When Ag3PbSe4 (I-42m) is calculated with r²SCAN+rVV10, the modulus of rigidity is 9 GPa and the E is 24 GPa.
We ran r²SCAN on V (Im-3m) and found that its modulus of rigidity is 30 GPa and its E is 86 GPa. In the lab, it shows a shear modulus of 46.4 GPa and a Young's modulus of 130 GPa (bcc).
We ran r²SCAN+D4 on Bi$_{2}$SbTe$_{2}$ (C2/m) and found that its modulus of rigidity is 15 GPa and its E is 38 GPa.
When Ca2Bi2O5 (P-1) is calculated with r²SCAN, the modulus of rigidity is 27 GPa and the E is 69 GPa.
We ran r²SCAN+rVV10 on AgCd$_{2}$GaTe$_{2}$S$_{2}$ (Cm) and found that its modulus of rigidity is 10 GPa and its E is 28 GPa.
When Mg$_{2}$In (P$\bar{6}$2m) is calculated with r²SCAN, the modulus of rigidity is 18 GPa and the E is 47 GPa.
We ran r²SCAN+rVV10 on Cu$_{2}$Al$_{2}$TeSe$_{3}$ (C2) and found that its modulus of rigidity is 30 GPa and its E is 79 GPa.
We ran r²SCAN on Ca2Ge3O8 (C2/m) and found that its modulus of rigidity is 64 GPa and its E is 168 GPa.
When Fe$_{2}$Zn$_{5}$ (C2/m) is calculated with r²SCAN, the modulus of rigidity is 43 GPa and the E is 114 GPa.
When ErMo$_{2}$Al$_{4}$ (I4/mmm) is calculated with r²SCAN, the modulus of rigidity is 94 GPa and the E is 231 GPa.
We ran r²SCAN on YTh$_{3}$N (Pm$\bar{3}$m) and found that its modulus of rigidity is 44 GPa and its E is 111 GPa.
We ran r²SCAN on TmMg$_{7}$ (I4/mmm) and found that its modulus of rigidity is 20 GPa and its E is 51 GPa.
When LiPd$_{7}$ (Fm$\bar{3}$m) is calculated with r²SCAN, the modulus of rigidity is 58 GPa and the E is 155 GPa.
When Mn5GeSi2 (Cmcm) is calculated with r²SCAN, the modulus of rigidity is 81 GPa and the E is 205 GPa.
When Y$_{8}$CN$_{3}$ (R$\bar{3}$m) is calculated with r²SCAN, the modulus of rigidity is 28 GPa and the E is 74 GPa.
We ran r²SCAN+U on weberite-type Na$_{2}$NiCrF$_{7}$ and found that its modulus of rigidity is 37 GPa and its E is 95 GPa.